First-principles data

Q: What does DFT-PBEsol give for orthorhombic CaPbSnHfO6 in Pmm2?
A: The average distance d_avg from Ca to the 8 nearest atoms is 2.682 Å.